Task: estimate the r2SCAN meta-GGA result for Mg2CoCr3S8 (space group R-3m) (remark: without scattering by spins).
Answer: lattice thermal conductivity along a at 300 K by the Boltzmann equation in r2SCAN 19.98 W/(m K), lattice thermal conductivity along b at 300 K by the Boltzmann equation in r2SCAN 19.98 W/(m K), lattice thermal conductivity along c at 300 K by the Boltzmann equation in r2SCAN 20.61 W/(m K), mean lattice thermal conductivity with one isotope of each element at 300 K by the Boltzmann equation in r2SCAN 20.54 W/(m K) and lattice thermal conductivity in its best direction at 300 K by the Boltzmann equation in r2SCAN 20.61 W/(m K)